DFT results

compound  space group  theory  bulk modulus B0 [GPa]  experimental value
strontium difluoride (SrF₂)  Amm2, orthorhombic  r²SCAN  79  SrF2 (Fm-3m): bulk modulus = 71.3 GPa